| formula | symmetry | case | method | span of antimony-121 isomer shifts δ over all sites [mm/s] | ¹²¹Sb Mössbauer quadrupole coupling [mm/s] |
|---|---|---|---|---|---|
| Zn₂TlSb₂ | I4cm, tetragonal | element: Sb | r²SCAN | 0.00 | 3.68 |